First-principles data

an isolated pair of neutral Mg and Ta atoms, lowest electronic state found, positive if the Ta end is positive / scalar-relativistic r²SCAN / dipole moment μ at an interatomic distance of 1.2 Å: 1.69 D / dipole moment μ at an interatomic distance of 1.3 Å: 1.75 D / dipole moment μ at an interatomic distance of 1.4 Å: 0.52 D / dipole moment μ at an interatomic distance of 1.5 Å: 0.49 D / dipole moment μ at an interatomic distance of 1.6 Å: 0.41 D / dipole moment μ at an interatomic distance of 1.8 Å: 0.68 D
isolated Cr atom on substrate-free 1T-PtS$_{2}$ single layer with a cross-layer S vacancy pair on nearest-neighbour top and bottom sites / HSE06+rVV10 on r²SCAN+rVV10 geometries (remark: the same calculation in r2SCAN+rVV10 missed its lab check; may not be converged; the empty opening is metastable; the highest hop lies on one face, not in the crossing) / saddle-point energy for permeation relative to the free atom: -3.01 eV / ΔE$_{TS}$ for passing through the sheet (ref. adatom on pristine sheet): -1.34 eV
amorphous Si3N4 with 4.3 NH2 and 4.3 NH per nm², bis(ethylbenzene)molybdenum adsorbed on a full inhibitor layer of acetic acid (bound by AcOH + NH2* → C2H3O2* + NH3; 4.3 per nm²), 1.16 nm² cell / HSE06-D3(BJ)//r²SCAN+rVV10 (remark: not checked against measurements; crowded by its periodic images; one patch of a glass that a learned potential made; the slab has a lower form) / molecular ΔE$_{ads}$ (negative for binding): -1.00 eV
amorphous In-Ga-Zn-O (In:Ga:Zn = 2:2:1), O atom (bonded to 1 In, 2 Ga and 1 Zn at 1.85 to 2.37 Å), melt-quench model no. 7, without defects / r²SCAN with semicore states (remark: such values missed their lab check; a learned potential made the glass; the sign means little, as η is near 1) / ¹⁷O quadrupolar coupling constant C_Q: 3.47 MHz
the aqueous cleavage of the Si-C bond of Si(OH)3-CH3 (a cluster model of a low-k organosilicate) by water, 3 further explicit waters, in pure water, associative path / PBE0-D3(BJ)/SMD//B3LYP-D4 (remark: this method missed its lab check; in ωB97M-V/SMD it lies below a neighboring minimum, so is no barrier from that side) / free energy of TS1 with respect to the isolated reactants at 25 °C (Si–O formation with 2 H transfers): 103.9 kJ/mol
gas-phase reaction BiMe2(OH) → BiMe2 + OH / PBE0-D3(BJ) (remark: not checked against measurements) / reaction enthalpy for bond cleavage at 298 K: 296.1 kJ/mol / ΔS(298 K, 1 bar) for the reaction: 142 J/(mol K)
dissociation of adsorbed SiClCH3 into adsorbed CH3 and SiCl on Si-terminated hexagonal MoSi2(10-11) / r²SCAN+rVV10//rev-vdW-DF2 (remark: the same calculation in rev-vdW-DF2 missed its lab check) / activation barrier relative to the adsorbed reactant: 1.16 eV
aqueous half-reaction [Cu(C2H8N2)(H2O)3]²⁺ + e⁻ ⇌ [Cu(C2H8N2)(H2O)]⁺ + 2 H2O, ligand, in any protonation state: ethylenediamine / r²SCAN-D4/SMD//B3LYP-D4 with 12 explicit outer waters (remark: the method's mean absolute error on like measurements is 0.30 V) / standard reduction potential E° versus the standard hydrogen electrode: -0.39 V
H interstitial defect in amorphous InGaZnO$_{4}$, cooling rate = 3 K/ps / HSE06 hybrid DFT (remark: a learned potential made the glass; not checked against measurements; in r2SCAN it would probably ionise first at some sites) / σ(E$_{a}$,min) over sites for a single metal-to-metal H hop, q = -1: 0.36 eV
the gas-phase dissociative ionization e⁻ + AlMe2(GeH3) → AlMe2 + GeH3⁺ + 2 e⁻ / r²SCAN-D4//ωB97X-D3(BJ) (remark: not checked against measurements) / E$_{th}$ (thermochemical, 0 K): 10.98 eV
amorphous In-Ga-Zn-O (In:Ga:Zn = 4:1:1), nearest metal to an H on metal at interstitial H (charge -1) / LAK ΔSCF on r²SCAN geometries (remark: not checked against measurements; a learned potential made the glass; some sites include a lasting rearrangement of the glass; most sites probably have a lower form) / Zn 2p ΔBE spread (1σ over the 5 selected sites that are Zn): 0.11 eV
bare Mo(110), surface Mo atom (bonded to 10 Mo, and to N of the adsorbate; 0.1 Å above the adsorbate-free surface's top heavy atom) beside the adsorbed product of the step NMe2* → MeN=CH2* + H* (earlier: NMe2 is adsorbed alone), coverage 0.89 per nm² / r²SCAN ΔSCF on r²SCAN+rVV10 geometries (remark: its lab check passed, but had no case like this; the product may have lower forms) / Mo 3d5/2 XPS peak position on a Fermi-referenced binding-energy scale calibrated with one measured line: 227.82 eV / Mo 3d5/2 CLS relative to the substrate component: -0.07 eV / initial-state contribution to the Mo 3d5/2 core-level shift relative to the substrate peak: 0.05 eV / screening component of the substrate-referenced molybdenum 3d5/2 binding-energy shift: -0.12 eV
erbium-doped tetragonal Hf$_{0.5}$Zr$_{0.5}$O$_{2}$ (space group P42/nmc) with Er on 6.25% of its cation sites and compensating vacancies on 1.56% of its O sites, zero stress, one Hf$_{15}$Zr$_{15}$Er$_{2}$O$_{63}$ special quasirandom structure (SQS) / r²SCAN+rVV10 (remark: not checked against measurements) / Hill bulk modulus, B$_{H}$: 200 GPa / polycrystalline shear modulus in the Hill approximation: 72 GPa
second transition state in the aqueous cleavage of the Si-F bond of SiH(SiH3)2-F (a cluster model of silicon after a halogen's etch) by water, 3 further explicit waters, in pure water, associative path; at this point: Si-F breaks and 2 H transfers / ωB97M-V/SMD//B3LYP-D4 / bond order (Wiberg) of the Si–F linkage to the departing fragment: 0.25 / IAO charge on the central Si atom: 0.71 e / intrinsic atomic orbital (IAO) charge of the departing fluorine: -0.67 e
fluorinated m-HfO$_{2}$($\bar{1}$11) with 18.3 F/nm², ligand transfer F* + Zn(CH3)2 → CH3* + ZnF(CH3), which hands CH3 to a top Hf atom (originally bonded to 5 F and 3 O), simulation cell with a 1.31 nm² cross-section parallel to the surface / r²SCAN+rVV10 (remark: this method missed its lab check on barriers; a lower path may exist; the starting site has a lower form; the surface is metastable, as it has a lower form) / intrinsic activation energy (relative to the adsorbed reactant): 0.74 eV / transition-state energy relative to the separated reactants: 0.28 eV / reverse barrier from the adsorbed products: 0.69 eV / largest cumulative energy rise from any state to a later one on the reaction and desorption pathway: 1.68 eV
amorphous In-Ga oxide (In:Ga = 1:2), Ga atom (bonded to 4 O; to 5 O without the defect; 2.26 Å from the defect) at an O vacancy (charge 0; the missing O was bonded to 4 Ga; nearest metals Ga at 1.8 Å, Ga at 2.1 Å, Ga at 2.3 Å, Ga at 2.3 Å and Ga at 3.2 Å) / r2SCAN meta-GGA (remark: not checked against measurements; a learned potential made the glass; with the core hole its sign may differ) / initial-state Ga 1s core-level binding energy shift relative to the Ga average in the defect-free film: 0.09 eV / initial-state gallium 1s core-electron binding energy minus that of the same atom without the defect: 0.38 eV